[r2SCAN] tetragonal TiHfNiAu [P4mm]: basal-plane ρλ = 11.40 10⁻¹⁶ Ω m², ρλ figure of merit for c-axis transport = 19.03 10⁻¹⁶ Ω m²
[r2SCAN] tetragonal Ca2CdIn [P4/mmm]: basal-plane ρλ = 12.61 10⁻¹⁶ Ω m², ρλ figure of merit for c-axis transport = 17.70 10⁻¹⁶ Ω m²
[r2SCAN] tetragonal Ti2ZnSn [I-4m2]: basal-plane ρλ = 29.84 10⁻¹⁶ Ω m², ρλ figure of merit for c-axis transport = 20.05 10⁻¹⁶ Ω m²
[PBEsol] trigonal barium disilicide [P-3m1]: basal-plane ρλ = 18.58 10⁻¹⁶ Ω m², ρλ figure of merit for c-axis transport = 26.65 10⁻¹⁶ Ω m²
[r2SCAN] Au2PtIn [I4/mmm]: basal-plane ρλ = 9.661 10⁻¹⁶ Ω m²
[r2SCAN] tetragonal AlRh [I41/amd], at the lattice parameters of AlCu: basal-plane ρλ = 8.993 10⁻¹⁶ Ω m²
[r2SCAN] tetragonal ScRhPt2 [P4/mmm], at the lattice parameters of ScRhAu2: basal-plane ρλ = 7.985 10⁻¹⁶ Ω m², ρλ figure of merit for c-axis transport = 7.833 10⁻¹⁶ Ω m²
[PBEsol] V [P6/mmm]: basal-plane ρλ = 7.211 10⁻¹⁶ Ω m², ρλ figure of merit for c-axis transport = 3.831 10⁻¹⁶ Ω m²
[BLYP] Pd [Fm-3m], -1.6% uniaxial strain along [111]: basal-plane ρλ = 5.090 10⁻¹⁶ Ω m², ρλ figure of merit for c-axis transport = 4.187 10⁻¹⁶ Ω m², strain energy = 1.202 meV/atom, σ (uniaxial, tension positive) = -1.876 GPa
[PBEsol] fcc calcium, ε = +3% along [111], all other strain components zero: basal-plane ρλ = 11.42 10⁻¹⁶ Ω m², ρλ figure of merit for c-axis transport = 13.46 10⁻¹⁶ Ω m², strain energy = 4.172 meV/atom, σ (uniaxial, tension positive) = 1.108 GPa
[PBEsol] hexagonal ordered Zr2In0.5Al0.5 [P-6m2]: basal-plane ρλ = 17.82 10⁻¹⁶ Ω m², ρλ figure of merit for c-axis transport = 7.729 10⁻¹⁶ Ω m², Voigt-Reuss-Hill Poisson ratio ν_VRH = 0.291, polycrystalline longitudinal sound velocity = 5.169 km/s, polycrystalline transverse sound velocity = 2.806 km/s, θ_D from elastic constants = 338.9 K
[PBEsol] tetragonal TaRhAu2 [P4/mmm], at the lattice parameters of TaRhNi2: basal-plane ρλ = 7.529 10⁻¹⁶ Ω m², ρλ figure of merit for c-axis transport = 7.440 10⁻¹⁶ Ω m²
[PBEsol] PtAu [P63/mmc]: basal-plane ρλ = 7.323 10⁻¹⁶ Ω m², ρλ figure of merit for c-axis transport = 12.42 10⁻¹⁶ Ω m², total energy with respect to the CuPt structure type = 16.83 meV/atom
[PBEsol] rhombohedral SnCu [R-3m]: basal-plane ρλ = 6.611 10⁻¹⁶ Ω m², ρλ figure of merit for c-axis transport = 10.57 10⁻¹⁶ Ω m², total energy with respect to the P63/mmc structure = 182.1 meV/atom
[r2SCAN] AgB [I4/mmm]: basal-plane ρλ = 9.711 10⁻¹⁶ Ω m², ρλ figure of merit for c-axis transport = 17.71 10⁻¹⁶ Ω m²
[PBEsol] tetragonal Y4Sc [I4/m]: basal-plane ρλ = 14.77 10⁻¹⁶ Ω m², ρλ figure of merit for c-axis transport = 9.839 10⁻¹⁶ Ω m², Voigt-Reuss-Hill Poisson ratio ν_VRH = 0.268, polycrystalline longitudinal sound velocity = 4.080 km/s, polycrystalline transverse sound velocity = 2.299 km/s, θ_D from elastic constants = 247.0 K